r2SCAN+rVV10 gives ferroelectric t-PbTiO3(001) (P4mm) between (001)-oriented palladium plates with no voltage across them (16 cation planes, lower termination TiO2, upper termination PbO, face-centered cubic Pd epitaxially strained to the film, no intermixing, single domain) (remark: not checked against measurements) a top-electrode voltage at which both polarization states are equally stable (to first order) of 0.69 V.